Simulation summary

Calculations on tetragonal BNi₅Si₂ (I4/mcm, No. 140) with DFT (r2SCAN) yield a ΔEf of -0.4 eV/atom. With DFT (r2SCAN), we obtain for TiTaO4 (Pmn21) a ΔEf of -3.1 eV/atom. Calculations on LiCu (P-6m2) with DFT (r2SCAN) yield a ΔEf of 0.0 eV/atom. With DFT (r2SCAN), we obtain for rhombohedral Li₃NiS₈ (R-3, No. 148) a ΔEf of -0.5 eV/atom. With DFT (r2SCAN), we obtain for orthorhombic Ni₃Y₄Zn (Pmm2, No. 25) a ΔEf of -0.4 eV/atom. With DFT (r2SCAN), we obtain for trigonal Ga₃Ni₂ (P-3m1, No. 164) a ΔEf of -0.4 eV/atom. With r2SCAN+rVV10, we obtain for MoBe2C2 (P-3m1) a ΔEf of -0.1 eV/atom. Calculations on cubic Nb₂ReW (Fm-3m, No. 225) with DFT (r2SCAN) yield a ΔEf of -0.2 eV/atom. Calculations on spinel O₄Sc₂Zn with DFT (r2SCAN) yield a ΔEf of -3.2 eV/atom. With DFT (r2SCAN), we obtain for orthorhombic B₄FeMnNi₂ (Pmm2, No. 25) a ΔEf of -0.3 eV/atom. Calculations on orthorhombic CoReSi₃ (Pbcn, No. 60) with DFT (r2SCAN) yield a ΔEf of -0.3 eV/atom. With DFT (r2SCAN), we obtain for cubic CdPo (cadmium polonide) (F-43m, No. 216) a ΔEf of -0.4 eV/atom. With r2SCAN+rVV10, we obtain for monoclinic Dy₆HfMgS₁₄Sc₂ (P2/m, No. 10) a ΔEf of -2.3 eV/atom. With DFT (r2SCAN), we obtain for rhombohedral CoRu₃Sb₉Te₃ (R3, No. 146) a ΔEf of -0.3 eV/atom. With DFT (r2SCAN), we obtain for LaNiGa2 (I41/amd) a ΔEf of -0.7 eV/atom. Calculations on orthorhombic BeP₄Zn (C222₁, No. 20) with r2SCANh yield a ΔEf of -0.4 eV/atom. Calculations on cubic O₈Pt₃Zn₂ (P4₃32, No. 212) with DFT (r2SCAN) yield a ΔEf of -0.9 eV/atom. With r2SCAN+rVV10, we obtain for orthorhombic AgGe₂P₃ (Imm2, No. 44) a ΔEf of 0.0 eV/atom. Calculations on hexagonal O₃SnTi (P6₃22, No. 182) with DFT (r2SCAN) yield a ΔEf of -2.5 eV/atom. With DFT (r2SCAN), we obtain for PrIr2Si2 (P4/nmm) a ΔEf of -1.1 eV/atom. Calculations on orthorhombic Ge₃La₂Se₅Te₅ (Pmn2₁, No. 31) with vdW-DF3-opt2 yield a ΔEf of -0.8 eV/atom. With DFT (r2SCAN), we obtain for Ag2In2Te3Se (C2) a ΔEf of -0.4 eV/atom. With DFT-PBEsol, we obtain for rhombohedral ScSe₂Y (R-3m, No. 166) a ΔEf of -1.8 eV/atom. Calculations on Na2Sn2O3 (I213) with DFT (r2SCAN) yield a ΔEf of -1.5 eV/atom.